At the RPBE//rev-vdW-DF2 level, Mo((CH3)3CN)2Cl2* → Mo(CH3C(CH2)(CH3)N)((CH3)3CN)Cl2* + H* on Mo(110) with 6.8 Cl nm⁻² preadsorbed (1.75 nm² surface supercell) shows an energy of the transition state relative to the gas-phase reactant of 3.48 eV and an energy of the transition state less that on the clean surface, both relative to the gas of 4.94 eV. According to rev-vdW-DF2, WO2Cl2* dissociation to WOCl2* + O* over O-precovered (12.1 nm⁻²), Si-terminated tetragonal WSi2(112) (1.24 nm² surface supercell) (remark: this method missed its lab check on clean surfaces' barriers; the barrier may be far too high, as the path may not begin at the reactant's lowest pose; the surface itself rearranges; the layer rearranges into a higher form than its reference, and a lower one may exist; may include a further rebuilding of the surface; only an estimate, as no saddle converged) has an energy of the transition state relative to the gas-phase reactant of -0.78 eV and an energy of the transition state less that on the clean surface, both relative to the gas of 1.07 eV. At the RPBE//rev-vdW-DF2 level, Ir(Me-amd)(CO)2* → Ir(CH3NC(CH3)NCH2)(CO)2* + H* over Ir(111) at 15.5 preadsorbed Zn per nm² (1.61 nm² cell, Me-amd: N,N'-dimethylacetamidinate) shows an energy of the transition state relative to the gas-phase reactant of 2.54 eV and an energy of the transition state less that on the clean surface, both relative to the gas of 2.72 eV. According to optB88-vdW//rev-vdW-DF2, the decomposition of SiH2Cl2* to SiHCl2* + H* over silicon-terminated TaSi2(10-12) with preadsorbed iodine (6.5 atoms/nm²) (1.53 nm² surface supercell) (remark: the same calculation in rev-vdW-DF2 missed its lab check on clean surfaces' barriers; the barrier may be too high, as the path starts above the reactants' lowest state; the layer rearranges into a higher form than its reference, and a lower one may exist; the search may have missed a lower arrangement of the layer) has an energy of the transition state relative to the gas-phase reactant of 2.42 eV. At the optB88-vdW//rev-vdW-DF2 level, the reaction NiCp(NO)* → Ni(cyclo[CCHCHCHCH])(NO)* + H* on Ni/Si-terminated NiSi(111) precovered with 5.2 Cl per nm² (1.16 nm² surface supercell) (remark: the same calculation in rev-vdW-DF2 missed its lab check on clean surfaces' barriers; the barrier may be too high, as the path starts above the reactants' lowest state; the layer rearranges into a higher form than its reference, and a lower one may exist; the search may have missed a lower arrangement of the layer) shows an energy of the transition state relative to the gas-phase reactant of 0.55 eV and an energy of the transition state less that on the clean surface, both relative to the gas of 1.65 eV. According to r2SCAN+rVV10//rev-vdW-DF2, the reaction Ni(Me-amd)2* → Ni(Me-amd)* + Me-amd* on Al/Ni-terminated NiAl(110) precovered with 7.3 CH3 per nm² (1.64 nm² cell, Me-amd: N,N'-dimethylacetamidinate) (remark: the same calculation in rev-vdW-DF2 missed its lab check on clean surfaces' barriers; any barrier to entering the layer is left out) has an energy of the transition state relative to the gas-phase reactant of -1.17 eV. According to RPBE//rev-vdW-DF2, the reaction Ru(C2H5)Cp(CO)2* → Ru(CH3CH)Cp(CO)2* + H* on Ru(0001) precovered with 3.1 C2H5 per nm² (1.59 nm² cell) (remark: the barrier may be too high, as the path starts above the reactants' lowest state; any barrier to entering the layer is left out) has an energy of the transition state relative to the gas-phase reactant of 1.06 eV. According to RPBE//rev-vdW-DF2, cleavage of Ni(CH2CHCH2)2* into Ni(CH2CHCH2)(CH2CHCH)* + H* on a δ-Ni2Si(100) slab (cell axes b < a < c) terminated by Ni and pre-covered by 5.7 Cl per nm² (1.05 nm² surface supercell) has an energy of the transition state relative to the gas-phase reactant of 1.78 eV. At the optB88-vdW//rev-vdW-DF2 level, the RuH2(PF3)4* → RuH(PF3)4* + H* step on Al-terminated RuAl(100) at a CH3 precoverage of 2.5 nm⁻² (1.61 nm² surface supercell) (remark: the same calculation in rev-vdW-DF2 missed its lab check on clean surfaces' barriers; any barrier to entering the layer is left out; only an estimate, as no saddle converged; the top lies below the separated reactants or products) shows an energy of the transition state relative to the gas-phase reactant of -1.06 eV. At the RPBE//rev-vdW-DF2 level, the reaction Rh(C2H4)2(Cp)* → Rh(cyclo[CCHCHCHCH])(C2H4)2* + H* on Rh(111) precovered with 7.6 CO per nm² (1.57 nm² cell) (remark: any barrier to entering the layer is left out) shows an energy of the transition state relative to the gas-phase reactant of 1.23 eV. According to rev-vdW-DF2, the reaction CoCp(CO)2* → Co(cyclo[CCHCHCHCH])(CO)2* + H* on Co/Si-terminated CoSi(100) precovered with 6.4 Cl per nm² (1.56 nm² surface supercell) (remark: this method missed its lab check on clean surfaces' barriers; any barrier to entering the layer is left out) has an energy of the transition state relative to the gas-phase reactant of -0.56 eV. According to RPBE//rev-vdW-DF2, the reaction Si3H8* → SiH3SiH2* + SiH3* on Si-terminated CoSi2(111) precovered with 2.7 Me-amd per nm² (1.49 nm² cell, Me-amd: N,N'-dimethylacetamidinate) (remark: the layer has a lower arrangement that the search missed; the barrier may be too high, as the path starts above the reactants' lowest state; the layer rearranges into a higher form than its reference, and a lower one may exist) has an energy of the transition state relative to the gas-phase reactant of 2.50 eV. According to optB88-vdW//rev-vdW-DF2, the reaction Si2H6* → SiH3SiH2* + H* on Si-terminated NiSi2(111) precovered with 5.2 CH2CHCH2 per nm² (1.15 nm² cell) (remark: the same calculation in rev-vdW-DF2 missed its lab check on clean surfaces' barriers; the layer has a lower arrangement that the search missed; the surface itself rearranges; counts from the reactant's rearranged layer; the search may have missed a lower arrangement of the layer) has an energy of the transition state relative to the gas-phase reactant of 1.10 eV and an energy of the transition state less that on the clean surface, both relative to the gas of 0.94 eV. At the rev-vdW-DF2 level, the reaction Ti(N(CH3)2)2Cl2* → Ti(CH3NCH2)(N(CH3)2)Cl2* + H* on Al-terminated γ-TiAl(110) precovered with 3.7 CH3CH(CH2)CH3 per nm² (1.37 nm² surface supercell) (remark: this method missed its lab check on clean surfaces' barriers; the barrier may be too high, as the path starts above the reactants' lowest state; the surface itself rearranges; the layer rearranges into a higher form than its reference, and a lower one may exist; may include a further rebuilding of the surface) shows an energy of the transition state relative to the gas-phase reactant of 1.53 eV. According to RPBE//rev-vdW-DF2, the reaction ZrCpCl3* → ZrCl3* + (Cp)* on Si-terminated ZrSi2(021) (axes c < a < b) has an energy of the transition state relative to the gas-phase reactant of 1.67 eV. According to RPBE//rev-vdW-DF2, the reaction Cu(P(CH3)3)(acac)* → Cu(P(CH3)3)* + acac* on Al-terminated θ-CuAl2(001) precovered with 1.6 acac per nm² (1.83 nm² cell, acac: acetylacetonate) (remark: the layer rearranges into a higher form than its reference, and a lower one may exist; any barrier to entering the layer is left out; only an estimate, as no saddle converged) has an energy of the transition state relative to the gas-phase reactant of -0.63 eV.